Calculations on a surface Ir atom (bonded to 9 Ir, and to F of the adsorbate; 1.2 Å below the adsorbate-free surface's top heavy atom) beside reacted CF (split into CO (with O from the slab, on Ir) and F (on Ir)) on (111) surface of iridium with 25% of its fcc hollows occupied by oxygen in a 2×2 superstructure (0.98 nm⁻² coverage) with r²SCAN on r²SCAN+rVV10 geometries (remark: other products may be lower) yield a Bader charge of Ir (ground state) of 0.33 e and a Bader charge of Ir (with the core hole, counting its charge) of 0.14 e.